Calculated properties

Calculations on H/4H-SiC(11-20) at 18.6 H per nm², starting from the bare surface (A = 1.07 nm² per surface cell) with r²SCAN+rVV10 (remark: a rebuilt layer, which a real surface needn't reach) yield a mean Bader charge of added H bonded to 1 C of 0.02 e and an average H-C distance for added H with 1 bonded C neighbors of 1.094 Å.